{"formula": "Ga3CoTi4", "sg": "Pmm2, No. 25", "case": "using the Zr4CoGa3 cell parameters", "xc": "BEEF-vdW", "computed VBM–CBM gap [eV]": 0.00}
{"formula": "Al2InSc2N5", "sg": "P-1, No. 2", "xc": "SOGGA11-X", "computed VBM–CBM gap [eV]": 4.95}
{"formula": "TiLa2SrO6", "sg": "R-3, No. 148", "case": "using the SrLa2SnO6 cell parameters", "xc": "HSE06", "computed VBM–CBM gap [eV]": 4.63}
{"formula": "Ag3AuC4N4S4", "sg": "P1", "xc": "HSE06", "computed VBM–CBM gap [eV]": 3.26}
{"formula": "GeC", "sg": "P63/mmc, No. 194", "case": "uniaxial [0001] strain of -2.4%", "xc": "vdW-DF2", "computed VBM–CBM gap [eV]": 0.48}
{"formula": "ZnS", "sg": "P3m1", "xc": "r2SCANh+SOC", "computed VBM–CBM gap [eV]": 3.39, "measured": "ZnS (β (cubic)): band gap 3.6 eV (direct)"}
{"formula": "NiGe", "sg": "C2/m, No. 12", "case": "(001) biaxial strain, ε_∥ = +1.5%, ε_⊥ = 0", "xc": "HSE06", "computed VBM–CBM gap [eV]": 0.00}
{"formula": "SrFeSb2O6", "sg": "R3", "xc": "PBEsol+DMFT", "computed VBM–CBM gap [eV]": 1.15}
{"formula": "Lu2CaO4", "sg": "Fd-3m, No. 227", "xc": "CAM-B3LYP", "computed VBM–CBM gap [eV]": 8.52}
{"formula": "Rb2TeCl4I2", "sg": "I4/m, No. 87", "case": "using the Cs2TeCl4I2 cell parameters", "xc": "sX-LDA", "computed VBM–CBM gap [eV]": 2.12}
{"formula": "CdAg3", "sg": "Pm-3m, No. 221", "xc": "optPBE-vdW", "computed VBM–CBM gap [eV]": 0.00}
{"formula": "CB4Cl6O", "sg": "R3m, No. 160", "case": "under 4 GPa", "xc": "TASK", "computed VBM–CBM gap [eV]": 5.05}